Simulation summary

Q: What does DFT (r2SCAN) give for the tetragonal Ta₅VRe₄ (110) surface (space group P4/mmm)?
A: The work function is 4.70 eV.

Q: What does r2SCAN+rVV10 give for trigonal IrPdPt (space group P3̄m1)?
A: The formation energy from the elements is 0.00 eV/atom.

Q: What does r2SCAN, for the best-conducting or the mean polarisation give for cubic Sc₃Se₃S (space group I4₁32) (wavelength: 1000, thickness: 10)?
A: The lowest plasmon energy for the most conductive or the average polarisation is 1.19 eV.

Q: What does DFT (r2SCAN) give for orthorhombic NaCaIn₂S₄ (space group Imma)?
A: The modulus of rigidity is 29 GPa and the Young's modulus (Y) is 74 GPa.

Task: estimate the r2SCANh result for rhombohedral MgCdO₂ (space group R3̄m).
Answer: computed smallest direct gap 3.37 eV, computed band gap in the presence of spin-orbit coupling 2.90 eV, mass per unit volume 6.32 g cm⁻³ and E_hull (compound itself excluded from the hull) 61 meV per atom

Task: estimate the HSE06+D3 result for rhombohedral Cu₂MgTe₂ (space group R3̄m).
Answer: mean atomic volume 20.8 Å^3/atom

Task: estimate the strained cells' stresses (r2SCAN+rVV10) result for orthorhombic cadmium diarsenide (CdAs₂) (space group Aea2) (temperature: 300, bands: hse06, carriers: holes, doping: 19).
Answer: longitudinal modulus CL as entered in AMSET 82 GPa

Task: estimate the r2SCAN+rVV10 result for the monoclinic PoTe (100) surface (space group P2).
Answer: surface formation energy 0.27 J m-2

Q: What does derived from AMSET without the carriers' screening of phonons (r2SCAN's bands fitted to HSE06's, with spin-orbit coupling), and from the phonons' Boltzmann equation (r2SCAN+rVV10) give for rhombohedral Bi₄CuSnIr₇Se₁₁ (space group R3) (temperature: 600, bands: hse06, carriers: electrons, doping: 19)?
A: The peak n-type ZT at 600 K with the lattice thermal conductivity scaled from 300 K is 0.96.

Task: estimate the DFT (r2SCAN) result for rhombohedral Ga₂GeAs₂ (space group R3m).
Answer: magnetic moment 0.00 μ_B/atom

Task: estimate the r2SCAN+rVV10 result for the orthorhombic AlGe₃Sb (111) surface (space group Pnma) (remark: may be polar).
Answer: surface formation energy 1.04 J m-2

Q: What does DFT (r2SCAN) give for hexagonal Ba₃Zn₂Ga₄ (space group P6̄2m)?
A: The modulus of rigidity is 21 GPa and the Young's modulus (Y) is 53 GPa.

Task: estimate the DFT (r2SCAN) result for orthorhombic Ga₂GeO₅ (space group Imm2).
Answer: formation energy from the elements -1.93 eV/atom

Q: What does Boltzmann transport with scattering in proportion to the density of states (r2SCAN's bands fitted to HSE06's, with spin-orbit coupling) give for tetragonal CaPb₄Se₅ (space group I4/m) (temperature: 600, bands: hse06, doping: 19)?
A: The Seebeck coefficient at 600 K and an electron concentration of 10¹⁹ cm⁻³ (scattering rate proportional to the DOS) is -283 μV/K and the thermopower at 600 K for 10¹⁹ cm⁻³ hole doping with a scattering rate proportional to the density of states is 379 μV/K.

Task: estimate the DFT (r2SCAN) result for rhombohedral ZnGa₄P₄S (space group R3m) (temperature: 300, grain: 20).
Answer: phonon thermal conductivity κph in the direction where it is highest, from the Boltzmann equation with r2SCAN at 300 K 36.78 W m⁻¹ K⁻¹, lattice contribution to the thermal conductivity at 300 K (directional average, single isotope per element, r2SCAN + BTE) 36.70 W m⁻¹ K⁻¹, four-phonon contribution to the total scattering rate of heat-carrying phonons at 300 K (BTE, r2SCAN) 10.1 %, Λ50 at 300 K (phonon BTE, r2SCAN) 446.7 nm, r2SCAN-BTE κl ∥ a at 300 K 36.78 W m⁻¹ K⁻¹ and lattice thermal conductivity along the b axis at 300 K (BTE, r2SCAN) 36.78 W m⁻¹ K⁻¹

Task: estimate the DFT (r2SCAN) result for hexagonal ZrMnB₄ (space group P6/mmm).
Answer: mean atomic volume 9.0 Å^3/atom

Task: estimate the G0W0 from r2SCAN result for cubic Ta₃NbC₄ (space group Pm3̄m).
Answer: G0W0 electron lifetime at 2 eV 9.9 fs, electron inelastic mean free path λ at 2 eV in the G0W0 approximation 5.8 nm, electron inelastic mean free path λ at 5 eV in the G0W0 approximation 2.6 nm, τh at 2 eV (G₀W₀) 13.4 fs and G0W0 hole inelastic mean free path at 2 eV 8.9 nm

Task: estimate the DFT (r2SCAN) result for rhombohedral Sc₈ZrN₆ (space group R3̄).
Answer: r2SCAN product λ⟨ω²⟩ of EPC constant and mean square phonon frequency 501 meV² and Allen-Dynes logarithmic average frequency ωln calculated with the r2SCAN functional 38.5 meV

Task: estimate the r2SCAN+rVV10 result for hexagonal Sc₃AlB₅ (space group P6̄2m).
Answer: magnetic moment 0.00 μ_B/atom

Task: estimate the r2SCAN+U result for monoclinic Cu₂Ta₄O₁₁ (space group P2₁).
Answer: formation energy from the elements -2.69 eV/atom

Q: What does Boltzmann equation in r2SCAN give for alpha-sodium aluminate (temperature: 300)?
A: The lattice thermal conductivity (κxx + κyy + κzz)/3 at 300 K (r2SCAN, BTE) is 22.97 W m⁻¹ K⁻¹, the lattice thermal conductivity along the least conductive direction at 300 K (r2SCAN) is 13.3 W m⁻¹ K⁻¹, the max-to-min anisotropy ratio of the phonon thermal conductivity at 300 K from r²SCAN BTE calculations is 2.10, the mean relative phonon linewidth at 300 K (BTE, r2SCAN) is 1.10 % and the ratio of coherence conductivity κc to total lattice thermal conductivity κL at 300 K (BTE with the r2SCAN functional) is 1.00 %.

Q: What does DFT (r2SCAN) give for rhombohedral Ti₂Be₃Si (space group R3̄m)?
A: The mean atomic volume is 11.5 Å^3/atom.

Task: estimate the r2SCAN+rVV10 result for tetragonal Cd₂SnSiAs₄ (space group I4̄).
Answer: mass per unit volume 5.41 g cm⁻³, E_hull (compound itself excluded from the hull) 2 meV per atom and cohesive energy per atom 3.08 eV/atom

Task: estimate the r2SCAN+rVV10 result for orthorhombic CuCdMnPtO₆ (space group Pmma).
Answer: mean atomic volume 10.7 Å^3/atom

Task: estimate the r2SCAN0 result for CaIrO3-type alumina (space group Cmcm).
Answer: ε∞ 3.12, lowest optical phonon frequency at Γ 92 cm^-1 and frequency of the highest optical mode at the Γ point (LO–TO splitting included) 950 cm^-1
In experiments on Al2O3 (phase not stated), the electronic permittivity is 3.13.

Task: estimate the hybrid DFT (HSE06) result for trigonal CaY₄ReIr₂AlH₂₄ (space group P3m1).
Answer: computed smallest direct gap 3.03 eV

Task: estimate the DFT (r2SCAN) result for tetragonal Nb₅Zn₂Si (space group I4/mcm).
Answer: mass per unit volume 7.91 g cm⁻³, E_hull (compound itself excluded from the hull) 31 meV per atom, cohesive energy per atom 5.26 eV/atom and DOS(EF) 0.42 per eV per atom

Q: What does DFT (r2SCAN) give for Cu2In6O5Br5 (space group Pmmn)?
A: The magnetic moment is 0.00 μ_B/atom.

Q: What does PBE0 give for triclinic Ba₃Si₆O₇(CN₂)₂N₄ (space group P1) (remark: without LO-TO splitting)?
A: The highest Γ-point phonon frequency is 2333 cm^-1.

Task: estimate the r2SCAN+rVV10 result for the (01-11) surface of AcMg2Bi2 (space group P-3m1).
Answer: work function 2.91 eV

Task: estimate the DFT (r2SCAN) result for HfTi4InGaC3 (space group R3m).
Answer: mean atomic volume 14.1 Å^3/atom

Task: estimate the DFT (r2SCAN) result for clinosafflorite (cobalt diarsenide).
Answer: magnetic moment 0.00 μ_B/atom